First-principles data

ScAuGaAl [Pmmm]
functional: r2SCAN
colour CIELAB (L*): 80
colour CIELAB (a*): 1
colour CIELAB (b*): 0.00
colour CIELAB (C*): 1

Ca₅MgPd₆ [Immm]
functional: r2SCAN
colour CIELAB (L*): 83
colour CIELAB (a*): 8
colour CIELAB (b*): 12
colour CIELAB (C*): 14

YbCu₂Mo₃O₁₂ [P2₁/m]
functional: r²SCAN+U
colour CIELAB (L*): 47
colour CIELAB (a*): 4
colour CIELAB (b*): -3
colour CIELAB (C*): 5

MgIn₂Ga₂ [P4/mbm]
functional: r2SCAN
colour CIELAB (L*): 94
colour CIELAB (a*): 0.00
colour CIELAB (b*): -1
colour CIELAB (C*): 1

La₄Ga₃ [R-3]
functional: r2SCAN
colour CIELAB (L*): 83
colour CIELAB (a*): -2
colour CIELAB (b*): 1
colour CIELAB (C*): 2

Ca2MgNi3Ge4 [P-4m2]
functional: r2SCAN
colour CIELAB (L*): 77
colour CIELAB (a*): 1
colour CIELAB (b*): 19
colour CIELAB (C*): 19

RhPtAgSn [F-43m]
functional: r2SCAN
colour CIELAB (L*): 75
colour CIELAB (a*): 0.00
colour CIELAB (b*): 6
colour CIELAB (C*): 6

NbWMo₃ [C2/m]
functional: r2SCAN
colour CIELAB (L*): 81
colour CIELAB (a*): 1
colour CIELAB (b*): -1
colour CIELAB (C*): 2

TiW2 [I4/mmm]
functional: r2SCAN
colour CIELAB (L*): 79
colour CIELAB (a*): 1
colour CIELAB (b*): 1
colour CIELAB (C*): 1

ZrCu2Zn3 [P6/mmm]
functional: r2SCAN
colour CIELAB (L*): 77
colour CIELAB (a*): 5
colour CIELAB (b*): 8
colour CIELAB (C*): 9

Hf₂Pd₃Au [P4mm]
functional: r2SCAN
colour CIELAB (L*): 66
colour CIELAB (a*): 0.00
colour CIELAB (b*): -8
colour CIELAB (C*): 8

YMg₆Cu₆ [Immm]
functional: r2SCAN
colour CIELAB (L*): 87
colour CIELAB (a*): 1
colour CIELAB (b*): 17
colour CIELAB (C*): 17

ZrTaOs [Imma]
functional: r2SCAN
colour CIELAB (L*): 80
colour CIELAB (a*): -2
colour CIELAB (b*): 2
colour CIELAB (C*): 3

Ca₂GaSi [Amm2]
functional: r2SCAN
colour CIELAB (L*): 74
colour CIELAB (a*): 3
colour CIELAB (b*): 6
colour CIELAB (C*): 7

Sr2Ir2Ga [C2/c]
functional: r2SCAN
colour CIELAB (L*): 73
colour CIELAB (a*): -2
colour CIELAB (b*): 1
colour CIELAB (C*): 2

BaSrIn₂Sn₂ [P6₃/mmc]
functional: r2SCAN
colour CIELAB (L*): 75
colour CIELAB (a*): -1
colour CIELAB (b*): -1
colour CIELAB (C*): 1